r²SCAN+U+rVV10 predicts that Co3Ge2O5Cl4 [Cm] has a B0 of 52 GPa. r²SCAN+rVV10 predicts that Ca3MgTe4 [R-3m] has a volume per atom of 30.4 Å3/atom.